Simulation summary

PET-OMat-S+D3(BJ) (machine-learned potential) gives an ultrathin sheet of In5GaSe6 (+2% biaxial strain in its plane) an elastic strain energy of 5.701 meV per atom and an average in-plane stress (tensile positive) of 1.271 N/m.

PET-OMAD-S+D3(BJ) (machine-learned potential) predicts that In2TeSe in R3m, rhombohedral (remark: without LO-TO splitting) has a highest-frequency Γ mode without LO–TO splitting of 215 cm⁻¹.

rev-vdW-DF2 predicts that Ti2TaMoSe8 in Pmm2, orthorhombic has a longest Se bond length in the first coordination shell of 2.601 Å.

LDA predicts that MgZn3O4 in C2/m has a volume of 9 A^3/atom.